First-principles data

## YBi2O4Br (space group P4/mmm)
r2SCAN+rVV10 results
formation energy: -2.23 eV per atom

## monoclinic Ca<sub>5</sub>Sb<sub>2</sub>Te<sub>2</sub> (space group C2/m, no. 12)
r2SCAN results
net magnetic moment: 0.00 μB per atom

## tetragonal cobalt boride Co<sub>3</sub>B<sub>2</sub> (space group P4/mbm, no. 127)
r2SCAN results
largest atomic moment: 1.60 μB
magnetisation: 1.13 T
size of the spin polarisation at Fermi level: 51 %
lead of parallel spins over the best other order: 31 meV per magnetic atom

## triclinic rubidium indium sulfide Rb<sub>4</sub>In<sub>2</sub>S<sub>5</sub> (space group P-1, no. 2)
r2SCAN+rVV10 results
formation energy: -1.24 eV per atom

## orthorhombic strontium nickel germanide Sr<sub>2</sub>Ni<sub>3</sub>Ge<sub>5</sub> (space group Ibam, no. 72)
r2SCAN results
net magnetic moment: 0.00 μB per atom

## tetragonal Li<sub>2</sub>HgSiSe<sub>4</sub> (space group I-42m, no. 121)
perturbation theory (r2SCAN) results
electronic permittivity, as AMSET was given it: 6.1

## orthorhombic Li-Sr-Bi compound LiSrBi (space group Pnma, no. 62)
r2SCAN results
bulk modulus: 32 GPa

## orthorhombic La-Rh-In compound LaRhIn<sub>2</sub> (space group Cmcm, no. 63)
r2SCAN+rVV10 results
ratio of the second-greatest to the greatest of the three principal plasma energies: 0.93
share of sunlight that a flat surface absorbs: 47 %
transmittance of daylight through a film 10 nm thick: 21 %
plasmonic quality −ε1/ε2 at 633 nm: 0.00
reflectance at 633 nm: 51 %
contrast of the reflectance between polarisations at 633 nm: 11 points

## orthorhombic Sc-Sn compound Sc<sub>3</sub>Sn<sub>7</sub> (space group Cmmm, no. 65)
r2SCAN results
density: 6.76 g/cm³
energy above competing phases: 44 meV/atom
cohesive energy: 3.87 eV/atom
states at Fermi level: 0.36 per eV per atom

## tetragonal silver cadmium aluminum telluride AgCd<sub>2</sub>AlTe<sub>4</sub> (space group I-42m, no. 121)
Boltzmann equation in the hybrid HSE06 results
share of the lattice thermal conductivity that is tunnelling between modes at 300 K by the Boltzmann equation in HSE06: 3.04 %
ratio of the best direction's lattice thermal conductivity to the worst's at 300 K by the Boltzmann equation in HSE06: 1.03
lattice thermal conductivity in its worst direction at 300 K by the Boltzmann equation in HSE06: 2.56 W/(m K)
mean width of the phonons, as a share of their frequency, at 300 K by the Boltzmann equation in HSE06: 2.21 %
mean lattice thermal conductivity in HSE06 at 300 K: 2.6 W/(m K)

## tetragonal aluminum tungsten oxide Al<sub>2</sub>WO<sub>6</sub> (space group P4<sub>2</sub>/mnm, no. 136)
r2SCAN results
density: 6.40 g/cm³
energy above competing phases: 13 meV/atom
cohesive energy: 6.43 eV/atom

## monoclinic radium copper zinc fluoride RaCuZnF<sub>7</sub> (space group P2<sub>1</sub>/c, no. 14)
r2SCAN+U results
density: 6.07 g/cm³
energy above competing phases: -48 meV/atom

## cubic scandium hafnium nitride ScHf<sub>6</sub>N<sub>8</sub> (space group Fm-3m, no. 225)
Ziman's formula (on r2SCAN's electron-phonon coupling, with PBEsol's spin-orbit correction) results
rise of the phonon-limited resistivity with temperature at 300 K in r2SCAN, with any correction for spin-orbit coupling: 0.448 % per K

## δ-SrSiO<sub>3</sub>
r2SCAN results
net magnetic moment: 0.00 μB per atom

## tetragonal Fe-Ni compound Fe<sub>5</sub>Ni<sub>2</sub> (space group I4/mmm, no. 139)
r2SCAN results
density: 8.22 g/cm³
energy above competing phases: 46 meV/atom
cohesive energy: 4.68 eV/atom
states at Fermi level: 0.82 per eV per atom

## monoclinic thallium manganese fluoride Tl<sub>2</sub>Mn<sub>3</sub>F<sub>8</sub> (space group C2/m, no. 12)
r2SCAN+U results
remark: the magnetic order is undecided
largest atomic moment: 4.25 μB
magnetisation: 0.76 T
lead of parallel spins over the best other order: 0.0 meV per magnetic atom

## FeGe2 (space group I4/mcm)
r2SCAN results
formation energy: 0.10 eV per atom

## Ca3GdTe4 (space group Pmmm)
Boltzmann equation in r2SCAN results
share of the lattice thermal conductivity that is tunnelling between modes at 300 K by the Boltzmann equation in r2SCAN: 1.34 %
mean width of the phonons, as a share of their frequency, in r2SCAN at 300 K: 1.2 %

## monoclinic Nb-W-Mo compound NbW<sub>2</sub>Mo<sub>8</sub> (space group C2/m, no. 12), (2 0 -1) surface
r2SCAN results
work function: 3.89 eV

## CaNiSiN (space group P4/nmm)
r2SCAN results
bulk modulus: 127 GPa

## tetragonal lithium tin selenide LiSn<sub>4</sub>Se<sub>5</sub> (space group I4/m, no. 87), (1 1 0) surface
r2SCAN+rVV10 results
surface energy: 0.39 J/m²

## orthorhombic lanthanum zinc oxide La<sub>3</sub>ZnO (space group Imma, no. 74)
phonons alone in r2SCAN, at 300 K results
mean free path of electrons at 300 K in r2SCAN, with any correction for spin-orbit coupling: 2.6 nm
phonon-limited resistivity at 300 K: 96.77 μΩ cm

## Mo3Te3Se (space group R-3)
r2SCAN+rVV10 results
bulk modulus: 38 GPa

## hexagonal strontium gold germanide Sr<sub>2</sub>Au<sub>6</sub>Ge<sub>3</sub> (space group P-62m, no. 189)
r2SCAN results
volume: 21.8 Å³ per atom